{"compound": "HfTi3Ge4", "space_group": "Pmmm, No. 47", "system": "neutral hafnium-on-titanium antisite defect (next to 8 Ge and 4 Ti), cell size N_atoms = 32", "method": "r2SCAN", "DOS within ~0.4 eV of EF [states/eV per atom]": 0.469}
{"compound": "HfZrMo4O16", "space_group": "Pm, No. 6", "method": "SevenNet-0+D3(BJ) (machine-learned potential)", "mean atomic volume [A^3/atom]": 18}
{"compound": "RaCdSbF", "space_group": "P4/nmm, No. 129", "system": "neutral cadmium vacancy defect, 32-site supercell, all Δμ = 0 relative to the elemental phases", "method": "r2SCAN", "remark": "doubtful", "formation energy [eV]": 1.3}
{"compound": "NiRe2O8", "space_group": "P-3m1, No. 164", "system": "ultrathin sheet, 1L", "method": "vdW-DF2", "remark": "doubtful: it includes the strain energy of another functional's geometry", "formation enthalpy [eV per atom]": -1.7}
{"compound": "Ti5VC3N3", "space_group": "Pm, No. 6", "method": "r2SCAN", "unit-cell parameter a [Å]": 4.251, "b lattice parameter [Å]": 4.240, "cell parameter along the c axis [Å]": 6.746}
{"compound": "Ta2MoMn", "space_group": "P4/mmm, No. 123", "method": "r2SCAN", "DOS within ~0.4 eV of EF [states/eV per atom]": 0.594}
{"compound": "Ca2HfZrSb4", "space_group": "P2/m", "system": "As substituting for Sb (next to 3 Ca, 1 Hf and 2 Zr), 1 in 16", "method": "optB88-vdW", "DOS within ~0.4 eV of EF [states/eV per atom]": 0.255}
{"compound": "TaCo", "space_group": "Cmcm, No. 63", "system": "(010)-oriented surface, 4.1 Å slab", "method": "AM05", "remark": "doubtful: it includes the strain energy of another functional's geometry", "surface energy [J/m2]": 3.3}